cobalt tellurite (Pnma), absolute temperature 300 K
functional: r²SCAN+U
lattice component of thermal conductivity (κl): 3.4 W/mK
lattice contribution to thermal conductivity in the isotopically pure limit: 3.4 W/mK
κL at 100 nm grain size: 2.7 W/mK
lattice component of thermal diffusivity: 1.2 mm²/s
volumetric specific heat at constant volume: 2.74 MJ/(m³ K)
Cv-weighted anharmonic phonon linewidth as % of frequency: 2.9

La2SnS5 (Pbam), absolute temperature 600 K
functional: r²SCAN
a-axis lattice thermal conductivity: 0.81 W/mK
κL,b: 0.96 W/mK
κL,c: 1.7 W/mK